According to DD-PBE0 on HSE06 geometries, Sn replacing As in gallium arsenide (charge 0, spin 1/2, about C1 symmetry, nucleus: As with 4 Ga at 2.43 to 2.46 Å, 4.09 Å from the atom with the most spin) (remark: probably depends on the cell's size; sensitive to the k-mesh) has a ⁷⁵As nuclear quadrupole coupling constant of 8.70 MHz and a Voronoi spin population of the atom of 0.024 electrons.